Relaxed structures from a DFT study of Al on Zr's site next to Y on Zr's site in ZrO2 (P21/c)

They can include metastable forms, forms that only their symmetry keeps from distorting, and reference structures, such as a clean host or a free molecule. Many lattices were held, and may come from another functional. Learned potentials proposed many of the starting structures, and made any amorphous part.

A supercell with the defect (1 Al, 96 O, 1 Y and 46 Zr atoms, charge -1, net moment 1 μB), relaxed in HSE06:
144
Lattice="-4.2917 -10.4497 -5.2508 4.2917 -10.4497 5.2508 -11.1685 5.2249 5.2802" pbc="T T T"
Zr -3.397 -10.224 -3.745
O -4.95 -9.108 -2.767
O -4.489 -6.572 -2.493
O -4.516 -11.786 -2.435
O -2.557 -4.385 -1.887
O -2.592 -14.771 -1.836
O -2.619 -9.551 -1.849
O -7.769 -9.533 -1.816
Zr -6.076 -10.671 -1.492
Zr -6.03 -5.424 -1.507
Zr -3.803 -13.297 -1.072
Zr -3.806 -8.061 -1.099
Zr -8.96 -8.047 -1.078
O -2.099 -17.387 -0.784
O -7.27 -12.158 -0.759
O -2.107 -12.159 -0.776
O -2.093 -6.956 -0.791
O -12.418 -6.937 -0.772
O -7.25 -6.92 -0.766
O -0.205 -19.797 -0.216
O -5.382 -14.405 -0.104
O -0.207 -14.422 -0.14
O -10.521 -9.178 -0.113
O -5.379 -9.173 -0.12
O -0.232 -9.191 -0.134
O -10.531 -3.966 -0.111
O -5.393 -3.967 -0.074
O -0.218 -4.001 -0.118
O -10.081 -6.497 0.141
O -4.906 -6.493 0.14
O -4.944 -11.72 0.158
O -3.042 -13.973 0.798
O -8.195 -8.73 0.811
O -3.045 -8.745 0.793
O -13.371 -3.523 0.809
O -8.205 -3.506 0.81
O -2.972 -3.498 0.833
Zr -1.351 -18.073 1.101
Zr -6.504 -12.848 1.128
Zr -1.332 -12.833 1.109
Zr -11.658 -7.626 1.111
Zr -6.482 -7.6 1.116
Zr -1.336 -7.611 1.106
Zr -11.645 -2.398 1.106
Zr -6.48 -2.388 1.11
Zr -1.31 -2.389 1.204
Zr -4.24 -15.46 1.543
Zr 0.924 -15.461 1.527
Zr -9.396 -10.227 1.543
Zr -4.256 -10.227 1.538
Zr 0.901 -10.225 1.524
Zr -9.399 -5.003 1.542
Zr -4.225 -4.967 1.528
Zr 0.921 -5.01 1.517
Zr -4.252 0.235 1.543
O -2.578 -11.368 1.849
O -2.529 -6.122 1.846
O -7.69 -0.892 1.846
O -2.535 -16.596 1.851
O -7.689 -11.341 1.854
O -12.851 -6.135 1.863
O -7.693 -6.127 1.863
O -2.558 -0.911 1.877
O -0.672 -14.351 2.463
O -5.803 -14.337 2.518
O -10.958 -9.115 2.515
O -5.816 -9.1 2.516
O -0.646 -9.086 2.503
O -10.966 -3.888 2.518
O -5.803 -3.873 2.532
O -0.623 -3.889 2.538
O -5.809 1.351 2.512
O -0.246 -11.706 2.685
O -5.358 -17.014 2.765
O -10.508 -11.817 2.77
O -5.369 -11.795 2.777
O -10.514 -6.571 2.767
O -5.36 -6.558 2.772
O -0.198 -6.564 2.76
O -10.501 -1.343 2.765
O -5.364 -1.339 2.773
O -8.627 -14.765 3.419
O -3.469 -14.777 3.428
O -8.636 -9.553 3.445
O -3.485 -9.538 3.422
O 1.719 -9.541 3.401
O -8.631 -4.324 3.428
O -3.468 -4.317 3.433
O -8.637 0.912 3.424
Zr -6.93 -15.905 3.741
Zr -1.783 -10.656 3.73
Zr -12.078 -5.452 3.744
Zr -1.764 -5.457 3.743
Zr -6.924 -5.445 3.748
Zr -12.07 -0.234 3.747
Zr -6.937 -0.213 3.738
Zr -12.062 -10.68 3.751
Zr -6.935 -10.685 3.76
Y 0.544 -13.209 4.129
Zr 0.507 -8.084 4.138
Zr -9.869 -13.337 4.176
Zr -4.671 -13.287 4.166
Zr -9.825 -8.055 4.178
Zr -4.694 -8.06 4.172
Zr -9.834 -2.836 4.171
Zr -4.682 -2.837 4.178
Zr -9.879 2.418 4.157
O -8.125 -12.185 4.473
O -2.963 -12.165 4.47
O 2.715 -11.885 4.525
O -8.126 -6.917 4.508
O -2.977 -6.931 4.475
O -8.123 -1.709 4.475
O -6.242 -9.188 5.149
O -1.091 -9.15 5.121
O -6.246 -3.962 5.155
O -10.946 -11.765 5.405
O -5.788 -11.727 5.394
O -0.664 -11.653 5.401
O -10.934 -6.504 5.387
O -5.795 -6.505 5.416
O -0.636 -6.485 5.388
O -10.929 -1.299 5.412
O -5.795 -1.267 5.396
O -10.82 3.765 5.58
O -3.903 -8.739 6.046
O 1.24 -8.738 6.043
O -9.064 -3.506 6.045
O -9.037 1.679 6.047
O -9.069 -8.709 6.081
O -3.925 -3.51 6.068
Zr -7.376 -7.568 6.427
Zr -2.195 -7.613 6.354
Zr -7.361 -2.393 6.368
Zr -5.107 -10.22 6.794
Zr -5.132 -5.026 6.822
O -8.535 -11.373 7.081
O -3.405 -6.131 7.104
O -8.548 -0.909 7.116
O -8.552 -6.085 7.172
O -6.666 -9.074 7.773
O -6.749 -3.907 7.776
O -6.248 -6.479 8.079
Al -7.82 -5.22 8.755
